Simulation summary

low-density a-InGaZnO4 (ρ = 5.24 g/cm³), O atom (bonded to 1 In and 2 Ga; 2.90 Å from the defect) at an O vacancy holding one H (charge +1; as H on metal; the missing O was bonded to 2 In and 1 Ga; nearest metals Ga at 1.8 Å, In at 2.3 Å, In at 2.4 Å, Ga at 3.3 Å and In at 3.4 Å); DFT (r2SCAN) (remark: such values missed their lab check; a learned potential made the glass); ¹⁷O NMR quadrupolar coupling parameter C_Q: 4.45 MHz; electric field gradient asymmetry parameter: 0.31